[DFT-r2SCAN] cubic MgSeO₃·3H₂O (space group #198): volume = 9.6 Å³/atom
[RPBE] (110)-oriented cubic In₇AlSb₈ surface (space group #216) (remark: relaxed again to a volume 9% larger than its try's): adsorption energy of H by RPBE = 0.54 eV
[DFT-r2SCAN] (0001)-oriented trigonal Ta₃C₂S₂ surface (space group #164): work function = 5.95 eV
[DFT-PBEsol] monoclinic AgAl₄O₇ (space group #12), compare: mixture: volume in PBEsol = 10.42 Å³ per atom, formation energy in PBEsol = -2.528 eV per atom